{"compound": "Ca7 Mg2 Se5 Te4", "space_group": "R-3m, No. 166", "method": "r2SCAN", "density [g/cm3]": 3.94, "energy relative to the most stable decomposition products [meV/atom]": 132, "cohesion energy [eV/atom]": 4.04, "total DOS at the Fermi energy [per eV per atom]": 0.15}
{"compound": "Ta2Co3Rh3", "space_group": "Im-3m", "method": "r2SCAN", "density [g/cm3]": 13.14, "energy relative to the most stable decomposition products [meV/atom]": 38, "cohesion energy [eV/atom]": 6.15, "total DOS at the Fermi energy [per eV per atom]": 0.68}
{"compound": "potassium molybdenum nitride (K4Mo14N21)", "space_group": "R3, No. 146", "method": "r2SCAN", "density [g/cm3]": 5.98, "energy relative to the most stable decomposition products [meV/atom]": 92, "cohesion energy [eV/atom]": 5.17, "total DOS at the Fermi energy [per eV per atom]": 0.21}
{"compound": "wurtzite-stannite Ag2HgSnS4", "expt.": "Ag2HgSnS4 (orthorhombic): density = 5.774 g/cm³ (calculated from lattice parameters, X-ray)", "method": "r2SCAN+rVV10", "density [g/cm3]": 5.67, "energy relative to the most stable decomposition products [meV/atom]": 17, "cohesion energy [eV/atom]": 3.15}
{"compound": "barium strontium copper oxide (Ba23Sr6CuO30)", "space_group": "P1, No. 1", "method": "PBE0", "density [g/cm3]": 5.78}
{"compound": "cubic magnesium nitride", "expt.": "density = 2.7 g/cm³, cohesive energy = 439.58 kcal/mol (0 K)", "method": "r2SCAN", "density [g/cm3]": 2.74, "energy relative to the most stable decomposition products [meV/atom]": -366, "cohesion energy [eV/atom]": 3.86}
{"compound": "Al1 Mo1 O12 P3", "space_group": "R-3, No. 148", "method": "r2SCAN", "density [g/cm3]": 3.09, "energy relative to the most stable decomposition products [meV/atom]": 10, "cohesion energy [eV/atom]": 5.58}
{"compound": "yttrium manganese iron oxide (YMnFeO4)", "space_group": "P21/c, No. 14", "method": "r2SCAN", "density [g/cm3]": 4.97, "energy relative to the most stable decomposition products [meV/atom]": 22, "cohesion energy [eV/atom]": 5.89}
{"compound": "thallium gallium iodide (TlGaI4)", "space_group": "P21/c, No. 14", "method": "r2SCAN+rVV10", "density [g/cm3]": 5.31, "energy relative to the most stable decomposition products [meV/atom]": -46, "cohesion energy [eV/atom]": 2.52}
{"compound": "ruthenium iridium fluoride (RuIrF6)", "space_group": "R-3, No. 148", "method": "r2SCAN", "density [g/cm3]": 6.94, "energy relative to the most stable decomposition products [meV/atom]": 20, "cohesion energy [eV/atom]": 4.03}
{"compound": "I12 Li1 Na1 Rb2 Yb4", "space_group": "C2/m, No. 12", "method": "r2SCAN+rVV10", "density [g/cm3]": 4.77, "energy relative to the most stable decomposition products [meV/atom]": 33, "cohesion energy [eV/atom]": 3.19}
{"compound": "cadmium osmium oxide (Cd2OsO6)", "space_group": "P42/mnm, No. 136", "method": "r2SCAN", "density [g/cm3]": 7.22, "energy relative to the most stable decomposition products [meV/atom]": 80, "cohesion energy [eV/atom]": 4.08}
{"compound": "As2 Ca6 Cs1 K1 Si2", "space_group": "P2/m, No. 10", "method": "r2SCAN", "density [g/cm3]": 2.52, "energy relative to the most stable decomposition products [meV/atom]": 62, "cohesion energy [eV/atom]": 3.18}
{"compound": "Na2MoO4", "space_group": "R-3", "expt.": "Na2MoO4 (Fd-3m): density = 3.5 g/cm³", "method": "r2SCAN", "density [g/cm3]": 2.71, "energy relative to the most stable decomposition products [meV/atom]": 47, "cohesion energy [eV/atom]": 4.93}
{"compound": "CsTaW6S14", "space_group": "P-6", "method": "r2SCAN+rVV10", "density [g/cm3]": 5.57, "energy relative to the most stable decomposition products [meV/atom]": -5, "cohesion energy [eV/atom]": 5.68}
{"compound": "Al2 Na1 Ni2 Pt1 Rb1 Rh1 Si2", "space_group": "Pmm2, No. 25", "method": "r2SCAN+rVV10", "density [g/cm3]": 5.76, "energy relative to the most stable decomposition products [meV/atom]": 155, "cohesion energy [eV/atom]": 4.58, "total DOS at the Fermi energy [per eV per atom]": 0.45}
{"compound": "Mo1 O6 Te1", "space_group": "C2/c, No. 15", "method": "r2SCAN+U", "density [g/cm3]": 5.50, "energy relative to the most stable decomposition products [meV/atom]": 24}
{"compound": "niobium cobalt silicide (NbCoSi2)", "space_group": "Pbam, No. 55", "method": "r2SCAN", "density [g/cm3]": 6.64, "energy relative to the most stable decomposition products [meV/atom]": 28, "cohesion energy [eV/atom]": 5.71, "total DOS at the Fermi energy [per eV per atom]": 0.38}
{"compound": "lutetium magnesium aluminum oxide (Lu4MgAl6O16)", "space_group": "C2/m, No. 12", "method": "r2SCAN", "density [g/cm3]": 5.83, "energy relative to the most stable decomposition products [meV/atom]": 80, "cohesion energy [eV/atom]": 6.63}
{"compound": "B1 Br1 N2 Sr2", "space_group": "R-3m, No. 166", "expt.": "B1 Br1 N2 Sr2 (trigonal): density = 3.77 g/cm³ (X-ray density)", "method": "r2SCAN", "density [g/cm3]": 3.74, "energy relative to the most stable decomposition products [meV/atom]": -43, "cohesion energy [eV/atom]": 5.06}
{"compound": "NaSr2Ti3ON5", "space_group": "P4/nmm", "method": "r2SCAN", "density [g/cm3]": 4.20, "energy relative to the most stable decomposition products [meV/atom]": 22, "cohesion energy [eV/atom]": 5.55}
{"compound": "sodium niobium oxide (Na13Nb4O17)", "space_group": "P-1, No. 2", "method": "r2SCAN", "density [g/cm3]": 3.84, "energy relative to the most stable decomposition products [meV/atom]": 25, "cohesion energy [eV/atom]": 4.93}
{"compound": "La2AgPd5S8", "space_group": "Pmmm", "method": "PBEsol", "density [g/cm3]": 6.39, "total DOS at the Fermi energy [per eV per atom]": 0.29}
{"compound": "Ni3InGeS2", "space_group": "R-3m", "method": "r2SCAN", "density [g/cm3]": 6.76, "energy relative to the most stable decomposition products [meV/atom]": 91, "cohesion energy [eV/atom]": 4.12, "total DOS at the Fermi energy [per eV per atom]": 0.46}
{"compound": "copper niobium oxide (Cu3Nb2O8)", "space_group": "P-1, No. 2", "method": "r2SCAN", "density [g/cm3]": 5.59, "energy relative to the most stable decomposition products [meV/atom]": 28, "cohesion energy [eV/atom]": 5.52}
{"compound": "Sb2 Si2 Ti5", "space_group": "Cmce, No. 64", "method": "r2SCAN", "density [g/cm3]": 5.69, "cohesion energy [eV/atom]": 4.93, "total DOS at the Fermi energy [per eV per atom]": 0.634}
{"compound": "Cu6 Hg1 In6 O14 Sr1", "space_group": "R-3, No. 148", "method": "HSE06", "density [g/cm3]": 6.52, "energy relative to the most stable decomposition products [meV/atom]": 31}
{"compound": "Cs2Hf8NiBe7HgTe8", "space_group": "P1", "method": "r2SCAN+rVV10", "density [g/cm3]": 8.03, "energy relative to the most stable decomposition products [meV/atom]": 14, "cohesion energy [eV/atom]": 4.70, "total DOS at the Fermi energy [per eV per atom]": 0.23}
{"compound": "intermetallic Ti2InSn", "space_group": "I4/mmm, No. 139", "method": "r2SCAN", "density [g/cm3]": 7.08, "energy relative to the most stable decomposition products [meV/atom]": 77, "cohesion energy [eV/atom]": 4.02, "total DOS at the Fermi energy [per eV per atom]": 0.50}
{"compound": "cobalt manganese molybdenum nitride (CoMn3MoN5)", "space_group": "P63mc, No. 186", "method": "r2SCAN", "density [g/cm3]": 7.01, "energy relative to the most stable decomposition products [meV/atom]": 54, "cohesion energy [eV/atom]": 4.84, "total DOS at the Fermi energy [per eV per atom]": 0.10}
{"compound": "Sr3LuHfO5N", "space_group": "Cc", "method": "r2SCAN", "density [g/cm3]": 7.01, "energy relative to the most stable decomposition products [meV/atom]": 121, "cohesion energy [eV/atom]": 6.19}
{"compound": "barium tantalum oxide (Ba5Ta4O14)", "space_group": "C2/m, No. 12", "method": "r2SCAN", "density [g/cm3]": 7.61, "energy relative to the most stable decomposition products [meV/atom]": 60, "cohesion energy [eV/atom]": 6.74, "total DOS at the Fermi energy [per eV per atom]": 0.30}